Computed values

Task: estimate the DFT-r2SCAN result for Mn2Pb (No. 139).
Answer: E_form 0.2 eV atom⁻¹

Measurements on Ta2O5 (phase not stated) find a formation enthalpy of -488.8 kcal/mol (298 K, combustion calorimetry).
Q: What does DFT-PBEsol give for B-tantala (No. 15)?
A: The E_form is -2.9 eV atom⁻¹.

Task: estimate the r2SCAN+rVV10 result for NaGdMg2(BF4)8 (C2/m).
Answer: E_form -3.3 eV atom⁻¹

Q: What does DFT-r2SCAN give for ordered In1.5Al0.5O3 (No. 148)?
A: The E_form is -2.2 eV atom⁻¹.

Experiment gives MgFe2O4 (magnesioferrite, cubic, Fd-3m) a formation enthalpy of -1430 kJ/mol, or -2.1169 eV/atom (298 K).
Task: estimate the DFT-r2SCAN result for magnesium ferrite (No. 91).
Answer: E_form -2.1 eV atom⁻¹

Task: estimate the DFT-r2SCAN result for Pb2Y4N3 (No. 164).
Answer: E_form -1.4 eV atom⁻¹

Q: What does optB86b-vdW give for Sb3SeBr7 (P3m1)?
A: The E_form is -0.5 eV atom⁻¹.

Q: What does r2SCAN+rVV10 give for KPb2BiSe4 (No. 12)?
A: The E_form is -0.8 eV atom⁻¹.

Task: estimate the DFT-r2SCAN result for Mg4CoIr6P6 (No. 229).
Answer: E_form -0.6 eV atom⁻¹

Task: estimate the r2SCAN+rVV10 result for In2GaAs3 (No. 156).
Answer: E_form -0.4 eV atom⁻¹

As measured, AgI (P63mc) has a formation enthalpy of -14.91 kcal/mol (iodargyrite, 298 K).
Task: estimate the r2SCAN+rVV10 result for β-AgI (P63mc).
Answer: E_form -0.2 eV atom⁻¹

Q: What does r2SCAN+rVV10 give for Sb7Te (No. 166)?
A: The E_form is 0.1 eV atom⁻¹.

Task: estimate the DFT-HSE06 result for Ca8Gd15AuO32 (No. 166).
Answer: E_form -3.1 eV atom⁻¹

Q: What does DFT-r2SCAN give for Tm3Pd3Ga8 (Immm)?
A: The E_form is -0.8 eV atom⁻¹.

Q: What does r2SCAN+rVV10 give for Nb18Sb11HTe31 (Cm) (no spin)?
A: The E_form is -0.5 eV atom⁻¹.

Task: estimate the r2SCAN+rVV10 result for Ta3O6N (No. 9).
Answer: E_form -2.8 eV atom⁻¹

Q: What does r2SCAN+rVV10 give for KLi2VTe4 (No. 121)?
A: The E_form is -0.7 eV atom⁻¹.

Q: What does r2SCAN+U+rVV10 give for Co2TcO4(OH)3 (No. 147)?
A: The E_form is -1.3 eV atom⁻¹.

Q: What does DFT-r2SCAN give for Li4Sc7Zr10N19 (No. 156)?
A: The E_form is -1.9 eV atom⁻¹.

Task: estimate the DFT-r2SCAN result for ScGa3 (No. 139).
Answer: E_form -0.5 eV atom⁻¹

Q: What does r2SCAN+rVV10 give for MgRu3Si4 (P-1)?
A: The E_form is -0.6 eV atom⁻¹.

Task: estimate the DFT-HSE06 result for α-copper(I) tetrachloroaluminate.
Answer: E_form -1.4 eV atom⁻¹

Q: What does r2SCAN+rVV10 give for trithiazyl trifluoride (No. 148)?
A: The E_form is -0.4 eV atom⁻¹.

Q: What does DFT-r2SCAN give for Mn3Bi (No. 59)?
A: The E_form is 0.1 eV atom⁻¹.

Q: What does DFT-r2SCAN give for Zn3Ge7P6 (P-4m2)?
A: The E_form is -0.2 eV atom⁻¹.

Task: estimate the DFT-r2SCAN result for CoGa2 (No. 70).
Answer: E_form 0.0 eV atom⁻¹

Task: estimate the r2SCAN+U result for K2FeTiO4 (No. 29).
Answer: E_form -2.3 eV atom⁻¹

Q: What does DFT-r2SCAN give for Mg5RhPd5Pb (No. 123)?
A: The E_form is -0.6 eV atom⁻¹.

Task: estimate the DFT-r2SCAN result for Ca6Mg16Zn7 (Fm-3m).
Answer: E_form -0.2 eV atom⁻¹

Task: estimate the r2SCAN+rVV10 result for Pb8Bi9Te9 (No. 12).
Answer: E_form -0.3 eV atom⁻¹

Q: What does DFT-r2SCAN give for ordered Na0.5Li2.5Ga3.5Al0.5SbTe6 (No. 1)?
A: The E_form is -0.7 eV atom⁻¹.

Q: What does r2SCANh give for CuZnGeO4 (No. 91)?
A: The E_form is -1.5 eV atom⁻¹.